| Formula | Case | Functional | Remark | Result |
|---|---|---|---|---|
| amorphous SiO2 with 4.1 OH per nm² | reaction [C11H19O2]* + Hf(NMe2)4 → NMe2* + [C11H19O2]Hf(NMe2)3* (Hf(NMe2)4 = tetrakis(dimethylamido)hafnium) at a full inhibitor layer of 2,2,6,6-tetramethyl-3,5-heptanedione (enol) (bound by Hthd + OH* → C11H19O2* + H2O; 1.4 per nm²), less one molecule per cell,, 1.45 nm² cell, gas at 10 Pa | transition-state theory on ωB97M-V//r2SCAN+rVV10 | not checked against measurements; from a constrained structure, not a true saddle; one patch of a glass that a learned potential made; the product can fall back, so it assumes a further step that takes 1 s; the slab has a lower form; with estimated vibrations | log10 of the net rate per site in s⁻¹ at 150 °C, for this reaction in the absence of competing ones -25.9; log10 of the net rate per site in s⁻¹ at 250 °C, for this reaction in the absence of competing ones -24.5; log10 of the net rate per site in s⁻¹ at 350 °C, for this reaction in the absence of competing ones -23.5 |
| bare W(110) | reaction Hf(NMe2)4 → C8H23HfN4* + H* (by C-H scission; Hf(NMe2)4 = tetrakis(dimethylamido)hafnium) at a full inhibitor layer of acetic acid (bound by AcOH → C2H3O2* + ½ H2; 7.4 per nm²), 1.48 nm² cell, gas at 10 Pa | transition-state theory on rev-vdW-DF2//r2SCAN+rVV10 | not checked against measurements; assumes that the H is carried off; the inhibitors move aside, over an unknown barrier; with estimated vibrations | log10 of the net rate per site in s⁻¹ at 150 °C, for this reaction in the absence of competing ones -34.5; log10 of the net rate per site in s⁻¹ at 250 °C, for this reaction in the absence of competing ones -29.2; log10 of the net rate per site in s⁻¹ at 350 °C, for this reaction in the absence of competing ones -25.6 |
| bare Ru(0001) | reaction [C4H9S]* + Ru(EtCp)2 → EtCp* + [C4H9S]Ru(EtCp) (Ru(EtCp)2 = bis(ethylcyclopentadienyl)ruthenium) at a full inhibitor layer of butanethiol (bound by BuSH → C4H9S* + ½ H2; 5.7 per nm²), less one molecule per cell,, 1.57 nm² cell, gas at 10 Pa | transition-state theory on rev-vdW-DF2//r2SCAN+rVV10 | not checked against measurements; an inhibitor lifts off the surface, over an unknown barrier; from a constrained structure, not a true saddle; includes a rearrangement of the surface; its electronic state is in doubt; the final products' energy is unknown; the top may be a constrained point on the way into the layer; with estimated vibrations | log10 of the net rate per site in s⁻¹ at 150 °C, for this reaction in the absence of competing ones -29.9; log10 of the net rate per site in s⁻¹ at 250 °C, for this reaction in the absence of competing ones -24.5; log10 of the net rate per site in s⁻¹ at 350 °C, for this reaction in the absence of competing ones -20.8 |
| amorphous Al₂O₃ with 7.2 OH/nm² | reaction AlMe3 → AlMe2* + Me* (AlMe3 = trimethylaluminium) at a full inhibitor layer of (dimethylamino)trimethylsilane (bound by SiMe3(NMe2) + H* → SiC3H9* + C2H7N; 2.7 per nm²), 1.11 nm² cell, gas at 10 Pa | transition-state theory on r2SCAN+rVV10 | not checked against measurements; a higher saddle may lie on the way; no saddle was found; one patch of a glass that a learned potential made; the product can fall back, so it assumes a further step that takes 1 s; the products lie above the transition state; the slab has a lower form; with estimated vibrations | log10 of the net rate per site in s⁻¹ at 150 °C, for this reaction in the absence of competing ones -18.3; log10 of the net rate per site in s⁻¹ at 250 °C, for this reaction in the absence of competing ones -17.8; log10 of the net rate per site in s⁻¹ at 350 °C, for this reaction in the absence of competing ones -17.5 |
| bare TiN(100) | reaction RuCp2 → C10H9Ru* + H* (by C-H scission, on the surface's metal atoms; RuCp2 = bis(cyclopentadienyl)ruthenium) at a full inhibitor layer of trimethoxy(propyl)silane (bound by Si(nPr)(OMe)3 → SiC5H13O2* + CH3O*; 1.7 per nm²), 1.78 nm² cell, gas at 10 Pa | transition-state theory on optB88-vdW//r2SCAN+rVV10 | not checked against measurements; assumes that the H is carried off; no saddle was found; the products lie above the transition state; with estimated vibrations | log10 of the net rate per site in s⁻¹ at 150 °C, for this reaction in the absence of competing ones -17.8; log10 of the net rate per site in s⁻¹ at 250 °C, for this reaction in the absence of competing ones -14.2; log10 of the net rate per site in s⁻¹ at 350 °C, for this reaction in the absence of competing ones -11.7 |
| non-crystalline Si₃N₄ with 4.3 surface NH₂ and 4.3 surface NH per square nanometer | reaction NH2* + Si(OH)(OtBu)3 → C12H27O4Si* + NH3 (Si(OH)(OtBu)3 = tris(tert-butoxy)(hydroxy)silane), 1.16 nm² cell, gas at 10 Pa | transition-state theory on r2SCAN+rVV10 | this method missed its lab check on sticking probabilities; a lower path may exist; crowded by its periodic images; its edge-sharing tetrahedra may be unusually reactive; one patch of a glass that a learned potential made; the slab has a lower form; with estimated vibrations | log10 of the net rate per site in s⁻¹ at 150 °C, for this reaction in the absence of competing ones -3.3; log10 of the net rate per site in s⁻¹ at 250 °C, for this reaction in the absence of competing ones -2.9; log10 of the net rate per site in s⁻¹ at 350 °C, for this reaction in the absence of competing ones -3.2; log10 of the net rate per site in s⁻¹ at 450 °C, for this reaction in the absence of competing ones -3.3 |
| amorphous HfO2 with 6.7 OH per nm² | reaction Ru(dmpd)2 → Ru(dmpd)* + dmpd* (Ru(dmpd)2 = bis(2,4-dimethylpentadienyl)ruthenium), 1.19 nm² cell, gas at 10 Pa | transition-state theory on r2SCAN+rVV10 | this method missed its lab check on sticking probabilities; a lower path may exist; crowded by its periodic images; one patch of a glass that a learned potential made; other bonds change too; the product can fall back, so it assumes a further step that takes 1 s; the saddle may be that of another motion; with estimated vibrations | log10 of the net rate per site in s⁻¹ at 150 °C, for this reaction in the absence of competing ones -30.5; log10 of the net rate per site in s⁻¹ at 250 °C, for this reaction in the absence of competing ones -25.4; log10 of the net rate per site in s⁻¹ at 350 °C, for this reaction in the absence of competing ones -23.6; log10 of the net rate per site in s⁻¹ at 450 °C, for this reaction in the absence of competing ones -22.3 |
| bare Mo(110) | reaction [C5H7O2]* + Ru(tmm)(CO)3 → [C5H7O2]Ru(tmm)(CO)2* + CO (Ru(tmm)(CO)3 = tricarbonyl(trimethylenemethane)ruthenium) at a full inhibitor layer of acetylacetone (enol) (bound by Hacac → C5H7O2* + ½ H2; 3.3 per nm²), less one molecule per cell,, 1.54 nm² cell, gas at 10 Pa | transition-state theory on rev-vdW-DF2//r2SCAN+rVV10 | not checked against measurements; from a constrained structure, not a true saddle; the constraint may raise the top; with estimated vibrations | log10 of the net rate per site in s⁻¹ at 150 °C, for this reaction in the absence of competing ones -10.8; log10 of the net rate per site in s⁻¹ at 250 °C, for this reaction in the absence of competing ones -9.3; log10 of the net rate per site in s⁻¹ at 350 °C, for this reaction in the absence of competing ones -8.3 |
| hydroxylated (-111) surface of monoclinic ZrO₂, with 4.5 bridging OH groups per nm² | reaction [C2H3O2]* + Ru(tmm)(CO)3 → [C2H3O2]Ru(tmm)(CO)2* + CO (Ru(tmm)(CO)3 = tricarbonyl(trimethylenemethane)ruthenium) at a full inhibitor layer of acetic acid (bound by AcOH + OH* → C2H3O2* + H2O; 4.5 per nm²), less one molecule per cell,, 1.33 nm² cell, gas at 10 Pa | transition-state theory on optB88-vdW//r2SCAN+rVV10 | not checked against measurements; an unconfirmed saddle; with estimated vibrations | log10 of the net rate per site in s⁻¹ at 150 °C, for this reaction in the absence of competing ones -12.0; log10 of the net rate per site in s⁻¹ at 250 °C, for this reaction in the absence of competing ones -9.8; log10 of the net rate per site in s⁻¹ at 350 °C, for this reaction in the absence of competing ones -8.3 |
| amorphous Ta₂O₅ with 4.7 OH/nm² | reaction O-H* + HfCp2Me2 → O-Hf(C5H5)2Me* + CH4 (HfCp2Me2 = bis(cyclopentadienyl)dimethylhafnium), 1.27 nm² cell, gas at 10 Pa | transition-state theory on optB88-vdW//r2SCAN+rVV10 | r2SCAN+rVV10 missed its lab check on sticking probabilities; one patch of a glass that a learned potential made; the saddle covers only part of the step; the slab has a lower form | log10 of the net rate per site in s⁻¹ at 150 °C, for this reaction in the absence of competing ones 4.1; log10 of the net rate per site in s⁻¹ at 250 °C, for this reaction in the absence of competing ones 4.1; log10 of the net rate per site in s⁻¹ at 350 °C, for this reaction in the absence of competing ones 4.1; log10 of the net rate per site in s⁻¹ at 450 °C, for this reaction in the absence of competing ones 4.0 |
| wz-CoO(0001) with 5.7 bridging OH nm⁻², as a model of the native oxide on cobalt | reaction [C6H5N]H* + HfCl4 → [C6H5N]HfCl3* + HCl at a full inhibitor layer of aniline (bound by aniline + OH* → C6H6N* + H2O; 3.6 per nm²), 1.40 nm² cell, gas at 10 Pa | transition-state theory on HSE06-D3(BJ)//r2SCAN+rVV10 | not checked against measurements; from a constrained structure, not a true saddle; other bonds change too; the products lie above the transition state; with estimated vibrations | log10 of the net rate per site in s⁻¹ at 150 °C, for this reaction in the absence of competing ones -30.2; log10 of the net rate per site in s⁻¹ at 250 °C, for this reaction in the absence of competing ones -21.5; log10 of the net rate per site in s⁻¹ at 350 °C, for this reaction in the absence of competing ones -15.7 |
| amorphous TiO2 with 4.1 OH per nm² | reaction O-H* + Ru(tmm)(CO)3 → O-Ru(CO)3(tmm·H)* (Ru(tmm)(CO)3 = tricarbonyl(trimethylenemethane)ruthenium) at a full inhibitor layer of 3-hexyne (bound by hexyne + H* → C6H11*; 2.7 per nm²), 1.46 nm² cell, gas at 10 Pa | transition-state theory on r2SCAN+rVV10 | not checked against measurements; one patch of a glass that a learned potential made; the product can fall back, so it assumes a further step that takes 1 s; with estimated vibrations | log10 of the net rate per site in s⁻¹ at 150 °C, for this reaction in the absence of competing ones -21.5; log10 of the net rate per site in s⁻¹ at 250 °C, for this reaction in the absence of competing ones -20.0; log10 of the net rate per site in s⁻¹ at 350 °C, for this reaction in the absence of competing ones -19.1 |
| bare Co(0001) surface | reaction C4H9S* + H2O → BuSH + OH* at a full inhibitor layer of butanethiol (bound by BuSH → C4H9S* + ½ H2; 6.1 per nm²), 1.47 nm² cell, gas at 10 Pa | transition-state theory on optB88-vdW//r2SCAN+rVV10 | r2SCAN+rVV10 missed its lab check on layers' densities and losses; a higher saddle may lie on the way | log10 of the net rate per site in s⁻¹ at 150 °C, for this reaction in the absence of competing ones -19.7; log10 of the net rate per site in s⁻¹ at 250 °C, for this reaction in the absence of competing ones -14.6; log10 of the net rate per site in s⁻¹ at 350 °C, for this reaction in the absence of competing ones -11.2; log10 of the net rate per site in s⁻¹ at 450 °C, for this reaction in the absence of competing ones -8.8 |
| bare Cu(111) surface | reaction [C4H10N]* + Ru(EtCp)2 → EtCp* + [C4H10N]Ru(EtCp) (Ru(EtCp)2 = bis(ethylcyclopentadienyl)ruthenium) at a full inhibitor layer of butylamine (bound by BuNH2 → C4H10N* + ½ H2; 6.1 per nm²), less one molecule per cell,, 1.48 nm² cell, gas at 10 Pa | transition-state theory on r2SCAN+rVV10 | not checked against measurements; a higher saddle may lie on the way; an inhibitor lifts off the surface, over an unknown barrier; from a constrained structure, not a true saddle; includes a rearrangement of the surface; the reference layer relaxed to a lower form; the top may be a constrained point on the way into the layer; with estimated vibrations | log10 of the net rate per site in s⁻¹ at 150 °C, for this reaction in the absence of competing ones -29.6; log10 of the net rate per site in s⁻¹ at 250 °C, for this reaction in the absence of competing ones -23.2; log10 of the net rate per site in s⁻¹ at 350 °C, for this reaction in the absence of competing ones -18.9 |
| Si(100)-(2×1):H with one H per dimer atom | reaction [C4H10O3P]* + Ru(tmm)(CO)3 → [C4H10O3P]Ru(tmm)(CO)2* + CO (Ru(tmm)(CO)3 = tricarbonyl(trimethylenemethane)ruthenium) at a full inhibitor layer of butylphosphonic acid (bound by BuPO3H2 + H* → PC4H10O3* + H2; 5.1 per nm²), 1.18 nm² cell, gas at 10 Pa | transition-state theory on r2SCAN+rVV10 | not checked against measurements; from a constrained structure, not a true saddle; the final products' energy is unknown; with estimated vibrations | log10 of the net rate per site in s⁻¹ at 150 °C, for this reaction in the absence of competing ones -64.7; log10 of the net rate per site in s⁻¹ at 250 °C, for this reaction in the absence of competing ones -52.2; log10 of the net rate per site in s⁻¹ at 350 °C, for this reaction in the absence of competing ones -43.7 |
| bare Pt(111) surface | reaction Hf(NMe2)4 → Hf(NMe2)3* + NMe2* (Hf(NMe2)4 = tetrakis(dimethylamido)hafnium) at a full inhibitor layer of trimethoxy(propyl)silane (bound by Si(nPr)(OMe)3 → SiC6H15O3* + ½ H2; 1.8 per nm²), 1.67 nm² cell, gas at 10 Pa | transition-state theory on rev-vdW-DF2//r2SCAN+rVV10 | not checked against measurements; an unconfirmed saddle; the product can fall back, so it assumes a further step that takes 1 s; with estimated vibrations | log10 of the net rate per site in s⁻¹ at 150 °C, for this reaction in the absence of competing ones -15.6; log10 of the net rate per site in s⁻¹ at 250 °C, for this reaction in the absence of competing ones -16.1; log10 of the net rate per site in s⁻¹ at 350 °C, for this reaction in the absence of competing ones -16.5 |
| disordered RuO₂ adlayer on Ru(0001) with surface OH coverage of 3.8 per nm² (model of native RuOx on Ru) | reaction Ru(tmm)(CO)3 → C7H5O3Ru* + H* (by C-H scission; Ru(tmm)(CO)3 = tricarbonyl(trimethylenemethane)ruthenium), 1.57 nm² cell, gas at 10 Pa | transition-state theory on optB88-vdW//r2SCAN+rVV10 | r2SCAN+rVV10 missed its lab check on sticking probabilities; a by-product's leaving isn't counted; includes a change of the surface's moments; its electronic state is in doubt; one patch of a glass that a learned potential made; the adsorbed molecule has a nearly broken bond; the product can fall back, so it assumes a further step that takes 1 s; with estimated vibrations | log10 of the net rate per site in s⁻¹ at 150 °C, for this reaction in the absence of competing ones -14.2; log10 of the net rate per site in s⁻¹ at 250 °C, for this reaction in the absence of competing ones -14.2; log10 of the net rate per site in s⁻¹ at 350 °C, for this reaction in the absence of competing ones -14.2; log10 of the net rate per site in s⁻¹ at 450 °C, for this reaction in the absence of competing ones -14.2 |
| bare C54-TiSi2(001) | reaction [C6H6N]* + Ru(tmm)(CO)3 → [C6H6N]Ru(tmm)(CO)2* + CO (Ru(tmm)(CO)3 = tricarbonyl(trimethylenemethane)ruthenium) at a full inhibitor layer of aniline (bound by aniline → C6H6N* + H*; 4.5 per nm²), less one molecule per cell,, 1.57 nm² cell, gas at 10 Pa | transition-state theory on rev-vdW-DF2//r2SCAN+rVV10 | not checked against measurements; from a constrained structure, not a true saddle; the final products' energy is unknown; the slab has a lower form; with estimated vibrations | log10 of the net rate per site in s⁻¹ at 150 °C, for this reaction in the absence of competing ones -36.6; log10 of the net rate per site in s⁻¹ at 250 °C, for this reaction in the absence of competing ones -30.0; log10 of the net rate per site in s⁻¹ at 350 °C, for this reaction in the absence of competing ones -25.5 |